compound  case  theory  remark  V_rel (q = 0) [Å3]
alpha-Al2O3  nitrogen dopant on an oxygen site paired with a magnesium dopant on an aluminum site, most stable configuration of each charge state  DD-r²SCAN  not checked against measurements  7.3